Simulation summary

With GGA-PBEsol, we obtain for Cr on a lattice site (Cr_{Ru}) in hexagonal ruthenium (Ru) (space group P6₃/mmc, No. 194) (remark: it's magnetic in only some functionals) a local magnetic moment of the Cr defect atom, positive when parallel to the cell's total moment of 0.00 μB.